Calculated properties

According to harmonic transition-state theory on rev-vdW-DF2, dissociation of adsorbed SiBr2I into SiBr2* and I* on Si-terminated Mo3Si(110) (remark: this method missed its lab check on barriers) has a log10 of the forward rate constant in s⁻¹ (200 °C) of 11.3, a log10 of the forward rate constant in s⁻¹ (300 °C) of 11.6, a log10 of the forward rate constant in s⁻¹ (400 °C) of 11.7 and a log10 of the backward rate constant in s⁻¹ (300 °C, per site at unit coverages) of 11.7.
At the PBEsol level, Rh self-diffusion along the coherent interface of Rh(111) with Ru(0001) (1:1 lattice match, 0° rotation, strains of -0.6% and -0.6% in Ru) (remark: the same calculation in r2SCAN missed its lab check; an idealized interface) shows an activation energy including any defect formation (along [-101]) of 4.00 eV, an activation energy including any defect formation (along [1-21]) of 4.00 eV and an activation energy in the easiest direction minus the bulk's of -0.08 eV.
At the PBEsol level, wurtzite GaN doped with 16.7% Nd on the cation sites (zero external stress, single Ga40Nd8N48 SQS cell, concerted ferroelectric switching via layered hexagonal geometry) (remark: the same calculation in r2SCAN+rVV10 missed its lab check; real films switch at far lower fields) shows an intrinsic coercive field from the path's steepest slope (forward) of 29.8 MV/cm and an intrinsic coercive field from the path's steepest slope (backward) of 29.4 MV/cm.
According to HSE06-D3(BJ)//r²SCAN+rVV10, the reaction OH* + toluidine → C7H8N* + H2O (toluidine = p-toluidine) on a-SiO2 (4.1 OH/nm²) (simulation cell cross-section 1.45 nm²) (remark: not checked against measurements; one patch of a glass that a learned potential made; the slab has a lower form) has a reaction energy (from the separated reactants to the adsorbed products) of -0.61 eV, a reaction energy (from the separated reactants to the separated products) of -0.11 eV and a desorption energy of the gaseous product of 0.50 eV.
At the HSE06 level, an N vacancy near the Si3N4/polar-GaN interfaces (a-Si3N4/GaN(0001) Ga-face, interface 1, 3.7 Å into the a-Si3N4, site bonded to 3 Si) (remark: one site in one model; the defect moves or rebonds away from this site; includes a wider rearrangement of the stack; not converged with the cell's size; this method missed its lab check) shows an effective correlation energy U (charge 0) of -0.57 eV.
According to harmonic transition-state theory on r²SCAN+rVV10//rev-vdW-DF2, the elementary step CH3C(CH3)O* + * → CH3CCH3* + O* on W(110) (remark: the same calculation in rev-vdW-DF2 missed its lab check on barriers) has a log10 of the forward rate constant in s⁻¹ (200 °C) of 11.3, a log10 of the forward rate constant in s⁻¹ (300 °C) of 11.7, a log10 of the forward rate constant in s⁻¹ (400 °C) of 11.9, a log10 of the backward rate constant in s⁻¹ (300 °C, per site at unit coverages) of -2.0 and a log10 of the reaction probability per collision from the gas (300 °C) of 0.0.
At the rev-vdW-DF2 level, one Pt atom filling a single Si vacancy in the uppermost plane of the Co/Si-terminated CoSi (100) facet (remark: this method missed its lab check on pure metals; the clean slab may be magnetic) shows a substitution energy (Pt taken from solid Pt, Si returned to solid Si) of 1.41 eV.
According to r²SCAN+rVV10, wurtzite GaN doped with 16.7% B on the cation sites ((0001) film, in-plane biaxial strain +2%, a single quasi-random Ga40B8N48 configuration) (remark: this method missed its lab check) has an optical permittivity perpendicular to c of 5.53 and an optical permittivity along c of 5.51.